DFT results

- tetragonal NaInTe₂ (I4/mcm): the Wannier-Mott model (on r2SCAN's masses and permittivity) Wannier-Mott exciton radius 24.5 Å, Eb (Wannier-Mott) 0.036 eV